Q: What does PBE0-D3(BJ)/SMD//B3LYP-D4 with no outer waters give for the aqueous conversion of [Mg(C6H5O7)(OH)(H2O)2]²⁻ (octahedral, singlet, ligand bound by 1 alcohol OH and 2 carboxyl O, protonated at coordinated alcohol O) to [Mg(C6H5O7)(OH)(H2O)]²⁻ (trigonal bipyramidal, singlet, ligand bound by 1 alcohol OH and 2 carboxyl O, protonated at coordinated alcohol O) (balanced by liquid water; ligand, in any protonation state: citrate) (remark: not checked against measurements)?
A: The ΔG°(25 °C) is 3.0 kJ mol⁻¹.

Task: estimate the r2SCAN+rVV10 on rescaled rev-vdW-DF2 geometries result for Zr substituting for one Ru atom at a depth of 0.3 Å in Ru(10-11) (remark: the same calculation in rev-vdW-DF2 missed its lab check on pure metals).
Answer: ΔE_sub (Zr from Zr(s), Ru to Ru(s)) -1.61 eV and ΔE_seg (this site minus the equivalent site at 4.4 Å depth) -1.16 eV

Task: estimate the RPBE on r2SCAN geometries result for K_Ni in nickel monosilicide (No. 62) (rich limits from the elemental reference phases or the onset of spontaneous vacancy formation, neglecting secondary compound phases) (remark: not checked against measurements).
Answer: K impurity formation energy in the Ni-rich limit, referenced to bulk K 7.03 eV and K impurity formation energy in the Si-rich limit, referenced to bulk K 6.11 eV

Q: What does r2SCAN molecular dynamics give for the recoil ejection of OH from the surface of amorphous SiO2 bearing 2.1 trimethylsiloxy (OSiMe3) groups and 2.1 OH groups per nm² (1.45 nm² cell, 0 K, one simulation of a 8.33 eV kick along the outward normal to the whole OH unit, which is anchored by 1 O-Si bond and whose O sits 4.09 Å below the top atom) (remark: may be off, as the trajectory didn't conserve energy well; a learned potential made the glass)?
A: The Δz of OH at 200.13 fs is 3.51 Å, the Δz of OH at 288.63 fs is 4.00 Å, the Δz of OH at 366.63 fs is 4.50 Å, the Δz of OH at 428.13 fs is 5.00 Å, the Δz of OH at 486.63 fs is 5.51 Å and the Δz of OH at 557.13 fs is 6.00 Å.

Q: What does PBEsol on rescaled r2SCAN geometries give for an excess fluorine atom in a-Cu50Ta50 (one simulated sample, most stable site, local environment of Ta at 2.11, 2.15, 2.24 and 2.57 Å, neglecting zero-point motion) (remark: not checked against measurements; a learned potential made the glass)?
A: The dissolution energy per atom from gaseous F2 at the most stable site is -2.42 eV.

Q: What does rev-vdW-DF2//r2SCAN+rVV10 give for C2H4 adsorbed on the clean In0.5Ga0.5As(110) surface (intact molecule, surface coverage 0.69 nm^-2) (remark: the same calculation in r2SCAN+rVV10 missed its lab check; the alloy is an ordered stand-in)?
A: The adsorption energy (negative if bound) is -0.43 eV.

Task: estimate the r2SCAN ΔSCF on r2SCAN+rVV10 geometries result for a C atom (bonded to 2 C and F) of intact adsorbed hexafluorobutadiene on pristine (-111) facet of m-ZrO2 (adsorbate coverage of 0.75 per nm²) (remark: not checked against measurements; at best metastable, as a reacted form is lower).
Answer: C 1s core-level shift (CLS) vs. C bonded to 2 C and F in gas-phase C4F6 -1.92 eV, initial-state part of the C 1s shift (relative to C bonded to 2 C and F in gaseous C4F6) -0.48 eV and final-state (screening) part of the C 1s shift (relative to C bonded to 2 C and F in gaseous C4F6) -1.44 eV

Q: What does r2SCAN+rVV10 give for initially bare NiAl(110), after adsorbing 8.7 N per nm² (0.92 nm² cell) (remark: a rebuilt layer, which a real surface needn't reach)?
A: The mean Bader charge before the modification, lifted surface Al bonded to 3 N of the added atoms is 1.68 e, the Bader charge after modification (mean), lifted surface Al bonded to 3 added N is 2.44 e, the mean bond length before surface treatment for the retained back bonds to nickel of a lifted surface aluminum atom binding 3 added N is 2.448 Å and the mean intact Al–Ni back-bond length after modification for a raised surface Al atom bound to 3 added N is 2.575 Å.

Q: What does DFT-HSE06 give for interstitial Mo in InAl3P4 (P-43m) (an ordered alloy) (remark: a lower state may be missing; a further charge may be stable; a charge may not be stable; this method missed its lab check)?
A: The maximum stable charge state, q_max is 3 e.

Task: estimate the RPBE//rev-vdW-DF2 result for the reaction Mo(C6H6)2* → Mo(cyclo[CCHCHCHCHCH])(C6H6)* + H* on Si-terminated tetragonal MoSi2(112) precovered with 3.6 N(CH3)2 per nm² (slab area 1.65 × 10⁻¹⁴ cm² per cell) (remark: the surface itself rearranges).
Answer: transition-state energy relative to the gas-phase reactant 3.56 eV

Task: estimate the rev-vdW-DF2 result for AbC/AbC-stacked PtSSe over ZrS2 (S, Pt and Se planes from the bottom up) (anion positions in capital letters, lowest plane first, strained to remove the lattice mismatch) (remark: not checked against measurements).
Answer: E_v vs. top-surface vacuum level -5.536 eV and CBM energy referenced to the top-surface vacuum level -4.930 eV

Q: What does transition-state theory with Eckart tunneling on ωB97M-V//ωB97X-D3(BJ) give for the gas-phase reaction RhCl3 + HBr → RhBrCl2 + HCl (remark: this method missed its lab check on rates; a ground state's spin is unsure; overstated, as the saddle lies below the reactants)?
A: The log10(k_∞/cm³ molecule⁻¹ s⁻¹) at 100 °C is -10.5, the log10(k_∞/cm³ molecule⁻¹ s⁻¹) at 200 °C is -11.0, the log10(k_∞/cm³ molecule⁻¹ s⁻¹) at 300 °C is -11.3 and the log10(k_∞/cm³ molecule⁻¹ s⁻¹) at 400 °C is -11.5.

Q: What does DFT-PBEsol give for arsenic substituted for silicon at the coincidence interface between silicon-terminated NiSi2(111) and tantalum-terminated WC-structured TaN(0001) (1 solute per 0.88 nm², 7:12 surface unit cell match, twist angle 10.9°, TaN strain -1% and -1%) (remark: not checked against measurements; an idealized interface, with no sites tried inside the TaN)?
A: The minimum segregation energy over all sites, relative to a substitutional site in bulk NiSi2 (negative if bound) is -0.36 eV.

Q: What does r2SCAN+rVV10 give for the reaction Si-N + HCl → Si-Cl + H-N of one molecule with one Si-N bond in hydrogenated silicon-rich silicon nitride (SRN, a-SiN:H, H atomic fraction 13%) represented by Si52N56H16 (at one 1.78 Å bond picked for a low transition state, with the attacked Si bonded to 3 N and 1 Si, and the leaving N to 3 Si at angles of 103° and 113° to the bond, in the product) (remark: the glass is a bond-switching model; the attacked bond doesn't fully break)?
A: The Si···N separation of the attacked centre and the leaving atom is 2.05 Å, the Si–Cl_mol distance at the attacked Si is 2.22 Å, the internuclear distance r from the transferred H to the Cl of the attacking molecule is 2.33 Å and the separation between the departing nitrogen and the hydrogen being transferred is 1.04 Å.

Q: What does harmonic transition-state theory on RPBE//rev-vdW-DF2 give for the surface reaction SiCH2CHCH2_ads → CH2CHCH2_ads + Si_ads on CoSi2(110) terminated by both Co and Si atoms?
A: The log10(k_1/s⁻¹), forward step, T = 200 °C is 1.7, the log10(k_1/s⁻¹), forward step, T = 300 °C is 3.6, the log10(k_1/s⁻¹), forward step, T = 400 °C is 4.9 and the log10(k_rev/s⁻¹) at 300 °C, per site at unit coverages is 6.5.

Task: estimate the RPBE//r2SCAN+rVV10 result for the removal of one surface atom as Si(g) on O-covered buckled-dimer Si0.5Ge0.5(100)-p(2×2) (6.5 O per nm², starting from the bare surface) (periodic surface cell, 1.23 nm² in area) (remark: not checked against measurements; a rebuilt layer, which a real surface needn't reach; an upper bound; one random arrangement of the alloy).
Answer: ΔE_removal at the most favorable site found, with any ligands drawn from the surface 5.48 eV

Task: estimate the TASK on r2SCAN geometries result for ZnSe (F-43m) with Al on 3.12% of the Zn sites (6.9×10²⁰ cm⁻³) (periodic array of neutral dopants, at the undoped r2SCAN lattice, no spin-orbit coupling) (remark: not checked against measurements).
Answer: doping-induced valence band edge shift (aligned at the host cores) -0.074 eV, retained spectral weight at the valence band maximum (VBM) 97 %, Al contribution to the valence band maximum 0.1 %, shift of the conduction band minimum on doping, referenced to the host atomic cores -0.087 eV, unfolded weight at the conduction band edge E_c 100 % and proportion of the CBM wavefunction residing on Al 1.6 %

Task: estimate the DFT-HSE06 result for N,Cl-codoped monoclinic ZrO2 (P21/c) with N on 3.12% and Cl on 3.12% of anion sites (no external stress, supercell composition Zr32O60N2Cl2) (remark: not checked against measurements).
Answer: min(a_pc, b_pc, c_pc) 5.189 Å, intermediate pseudocubic lattice parameter 5.246 Å and longest pseudocubic axis 5.327 Å

Task: estimate the HSE06-D3(BJ)//r2SCAN+rVV10 result for the etch reaction LiF(s) + NH3(g) → Li(NH2)(g) + HF(g) of LiF (bulk) (Fm-3m) (remark: only r2SCAN+rVV10 has a lab check's verdict).
Answer: overall ΔE per removed atom 4.74 eV

Q: What does r2SCAN+rVV10 give for one adsorbed P atom on an Zn(0001) substrate (remark: not checked against measurements)?
A: The adatom adsorption energy E_ads (gas-phase atom as zero, negative if bound) is -3.254 eV.

Task: estimate the DFT-r2SCAN result for an O atom (bonded to 3 In and 1 Ga; 2.38 Å from the defect) at an O vacancy holding one H (charge +1; as H on metal; the missing O was bonded to 2 In and 1 Ga; nearest metals Ga at 2.0 Å, In at 2.1 Å, In at 2.2 Å, In at 3.4 Å and In at 3.6 Å) in amorphous In-Ga-O with In:Ga = 2:1 (remark: such values missed their lab check; a learned potential made the glass; includes a lasting rearrangement of the glass).
Answer: electric quadrupole coupling constant C_Q of the O-17 nucleus 1.93 MHz and quadrupolar asymmetry parameter η_Q 0.68

Q: What does rev-vdW-DF2 give for Rh(100) with subsurface interstitial F (F adlayer at 10.4 at./nm² (6 at./cell), most weakly held atom buried at its energetically preferred site 2.15–4.3 Å down, rest of the layer still on the surface)?
A: The signed vertical distance of F above the clean slab's top atoms is -2.69 Å, the shortest d(F–Rh) is 2.00 Å, the distance from F to its nearest F neighbor in the adlayer is 5.15 Å and the Bader charge on F is -0.62 e.

Task: estimate the r2SCAN+rVV10 result for the reaction La-O + HCl → La-Cl + H-O of one molecule with one La-O bond in amorphous La2Si2O7 (at one 2.16 Å bond picked for a low product, with the attacked La bonded to 6 O, and the leaving O to 3 La at angles of 127° and 138° to the bond, in the product) (remark: a learned potential made the glass; other bonds change too; the molecule falls apart with no barrier; the attacked bond doesn't fully break).
Answer: La···O separation of the attacked centre and the leaving atom 2.34 Å, La–Cl_mol distance at the attacked La 2.85 Å, internuclear distance r from the transferred H to the Cl of the attacking molecule 2.82 Å and separation between the departing oxygen and the hydrogen being transferred 0.98 Å

Q: What does DD-PBE0 on HSE06 geometries give for the Zn_Ga–Mg_Ga center in gallium(III) nitride (charge -1, spin 1/2, about C1 symmetry, nucleus: N with 2 Ga at 1.92 to 1.93 Å, 1 Zn at 2.06 Å and 1 Mg at 2.10 Å, with the most spin)?
A: The ¹⁴N isotropic hyperfine coupling constant is 17.2 MHz, the ¹⁴N anisotropic hyperfine constant b (A∥ = a + 2b) is 27.0 MHz, the ¹⁴N nuclear quadrupole coupling constant is 3.84 MHz and the Voronoi spin population of the atom is 0.567 electrons.

Q: What does DFT-PBEsol give for (Li, Zr)-codoped w-GaN with Li on 8.33% and Zr on 16.7% of cation sites (unstressed, one Ga36Zr8Li4N48 SQS, +P to −P along the lowest unconstrained path located, 48 f.u. switched) (remark: not checked against measurements)?
A: The activation barrier for ferroelectric switching is 76.3 meV per formula unit.

Task: estimate the DFT-r2SCAN result for interstitial H in amorphous In-W-O with an In/W atomic ratio of 5/1 (charge state q = +1, hydroxyl with r(O–In) = 2.22, 2.29, 2.31 Å and r(H···O) = 1.92 Å to the next O) (remark: a learned potential made the glass; this method's wavenumbers just missed their lab check).
Answer: ν_O-H (harmonic) 3412 1/cm, length of the O–H bond 0.984 Å and Bader charge of H 0.64 e

Q: What does DFT-HSE06 give for the Ti_Hf–C_O center in monoclinic hafnia (charge -1, spin 1/2, on the O site with 4 Hf at a mean 2.20 Å, about C1 symmetry, nucleus: Ti with 6 O at 1.93 to 2.36 Å and 1 C at 1.98 Å, part of the defect, 1.98 Å from the atom with the most spin) (remark: this charge is never the stable one)?
A: The Voronoi spin population of the atom is -0.030 electrons, the s contribution to the site's PAW-sphere spin magnetisation is -0.001 electrons, the p-orbital spin population in the atom's PAW sphere is -0.001 electrons and the integrated d spin density inside the atomic PAW sphere is -0.032 electrons.

Q: What does HSE06 ΔSCF on r2SCAN geometries give for a Zn atom (neighbours O at 1.93, 1.96, 2.00 and 2.01 Å; nearest metal Zn at 2.77 Å; 2.16 Å from the defect) at an O vacancy (charge +2; the missing O was bonded to 2 Ga and 2 Zn; nearest metals Ga at 2.1 Å, Zn at 2.2 Å, Zn at 2.4 Å, Ga at 2.4 Å and Zn at 3.2 Å) in amorphous In-Ga-Zn oxide (In:Ga:Zn = 2:1:3) (remark: not checked against measurements; a learned potential made the glass; without the cell's charged background, about 0.2 eV higher per unit of positive charge)?
A: The Zn 2p XPS binding energy shift vs. the mean over Zn atoms in the defect-free film is 0.17 eV.

Q: What does ωB97X-D3(BJ) give for the encounter complex in the gas-phase protolytic reaction of Ti(CH3O)3I with CH3OH yielding Ti(CH3O)4 and HI (in the singlet electronic state)?
A: The r(H–I) for the bond made in the reaction is 2.80 Å and the H-I MBO (bond formed on reaction) is 0.04.

Q: What does PBEsol on r2SCAN geometries give for interstitial Pt in MoC (P-6m2) (remark: not checked against measurements; it pushes an atom of C off its site)?
A: The solution energy of Pt relative to bulk Pt is 9.74 eV.

Q: What does r2SCAN+rVV10 give for a free-standing α-PbO2-type (Pbcn) TiO2(100) slab with 6 cation layers (indices for (a, b, c) = (4.5, 5.5, 4.9) Å, 1 H2O(ads) per 27 Å² on each side) (remark: not checked against measurements; sensitive to the arrangement of H; the k-mesh can miss a band edge)?
A: The mean ionization potential (IP) of the top and bottom surfaces is 7.39 eV, the EA (average of both surfaces) is 4.32 eV and the calculated band gap (counting any surface states) is 3.07 eV.

Task: estimate the PBE0-D3(BJ)//ωB97X-D3(BJ) result for gaseous Mo(PMe3) (name: (trimethylphosphine)molybdenum) (remark: not checked against measurements).
Answer: E(neutral) − E(anion) at the optimised anion geometry (weakly bound fragments) 0.50 eV